When O at a vacancy trap on the N sublattice of TiAlN2 (space group I41/amd) (O adjacent to 3 Al and 3 Ti) is calculated with r²SCAN (remark: not checked against measurements), the ZPE-uncorrected E_bind(O_i–vacancy) with attraction taken as positive is 6.41 eV and the E_bind(O_i–vacancy) incl. ZPE (attraction positive) is 6.42 eV.
When an O atom (bonded to 2 In and 1 Ga; 2.92 Å from the defect) at an O vacancy holding one H (charge -1; as H on metal; the missing O was bonded to 3 In and 1 Zn; nearest metals In at 1.7 Å, In at 2.1 Å, In at 2.5 Å, In at 2.7 Å and Zn at 3.7 Å) in amorphous oxide with a metal composition of In:Ga:Zn = 3:1:2 is calculated with r²SCAN (remark: not checked against measurements; a learned potential made the glass; it may ionize in a larger cell; metals trap two of the electrons, and in HSE06 such forms are almost never as stable as charge +1; without the cell's charged background, about 0.2 eV higher per unit of positive charge; with the core hole its sign may differ), the initial-state chemical shift of the O 1s binding energy from its mean in the defect-free film is -0.46 eV and the initial-state oxygen 1s core-electron binding energy minus that of the same atom without the defect is 0.10 eV.
When the gas-phase dissociation SbCl2(SH) → SbCl2 + SH is calculated with CCSD(T)//ωB97X-D3(BJ) (remark: not checked against measurements), the BDE(0 K) is 2.57 eV.
When platinum substituting for silicon (Pt_{Si}) in β-trisilicon tetranitride (charge +1, spin 1/2, about Cs symmetry, nucleus: N with 2 Si at 1.76 Å and 1 Pt at 2.00 Å, 2.0 Å from the atom with the most spin) is calculated with HSE06, the isotropic ¹⁴N hfcc is 2.65 MHz, the b(¹⁴N) in A∥ = a + 2b is 5.66 MHz, the quadrupolar coupling constant C_Q for nitrogen-14 is 4.09 MHz, the EFG asymmetry parameter η is 0.89, the integrated spin magnetization in the atom's Voronoi volume is 0.094 electrons and the s contribution to the site's PAW-sphere spin magnetisation is 0.002 electrons.
When electron-impact ion-pair formation from gas-phase ZrFCl2 giving ZrCl2⁺ and F⁻ is calculated with B2GP-PLYP-D3(BJ)//ωB97X-D3(BJ) (remark: not checked against measurements), the thermochemical threshold E_th(0 K) is 10.69 eV.
We ran ωB97M-V/SMD//B3LYP-D4 on the first intermediate in the aqueous cleavage of the Ga-P bond of Ga(OH)2(H2O)-PH2 (a cluster model of GaP) by HF (4 further explicit waters, etchant at 1 mol/L, a path on which the metal first binds the new group; at this point: with the bond whole and no new group other than water on the metal) and found that its Wiberg bond index of the Ga–P bond to the leaving group is 0.68, its IAO charge on the central Ga atom is 1.22 e and its IAO charge on the leaving P is 0.32 e.
When a regular In-O bond near the interface of amorphous Al2O3 on bixbyite In2O3(001) (0.3 Å into the amorphous Al2O3 from interface 1, total charge 0, reaction: In-O + H2 → In-H + H-O) is calculated with r2SCAN+rVV10 (remark: one path at one site in one model; the bonds that change differ from those named; the products have a lower arrangement; not checked against measurements), the reverse energy barrier is 0.65 eV and the E_FS − E_IS is -0.42 eV.
When an O atom (bonded to 1 In, 1 Ga and 1 Zn at 1.82 to 2.10 Å) (the higher in coupling of 2 such) in amorphous InGaZnO4 (defect-free, quenched sample 5) is calculated with HSE06 on r2SCAN geometries (remark: such values missed their lab check; a learned potential made the glass), the NQCC C_Q for ¹⁷O is 5.98 MHz.
We ran harmonic transition-state theory on RPBE//rev-vdW-DF2 on the reaction Si3H8* → SiH3SiH2SiH2* + H* on Ni/Si-terminated NiSi(111) precovered with 2.6 Si per nm² (1.16 nm² cell) and found that its base-10 logarithm of the per-site reverse rate constant in s⁻¹ at 300 °C and unit coverages is -1.2 and its log10 of the reaction probability per incident gas molecule at 300 °C is -14.1.
When O3_ads on copper (111) is calculated with RPBE//rev-vdW-DF2 (remark: the same calculation in rev-vdW-DF2 missed its lab check; some starts fell apart, so it may be short-lived), the binding energy to the surface (negative if bound) is -1.52 eV and the E_form using H2O gas and H2 gas as references is 7.04 eV.
When the reaction Al* + 3 HCOOH(g) → Al vacancy holding 3 H + Al(HCOO)3(g) at a top Al atom (originally bonded to 3 O) on clean (0001)-oriented α-Al2O3 slab (1.37 nm² surface cell) is calculated with ωB97M-V//r2SCAN+rVV10 (remark: r2SCAN+rVV10 missed its lab check on which materials etch), the total reaction energy per atom removed is -2.05 eV.
We ran r2SCAN ΔSCF on r2SCAN+rVV10 geometries on a C atom (in CH3O; bonded to 3 H and O) of reacted Hf(OMe)4 (split into C3H9HfO3 (on O and Si) and CH3O (on Si)) on amorphous SiO2 after drying, with 1.4 free OH/nm² and exposed, strained Si centers (coverage 0.69 × 10¹⁴ cm⁻²) (remark: its lab check passed, but had no case like this; one small patch, and a learned potential made the glass; the surface is metastable, as it has a lower form; other products may be lower) and found that its C 1s XPS binding energy referred to the vacuum level of the surface before adsorption and calibrated to a single measured peak is 291.89 eV.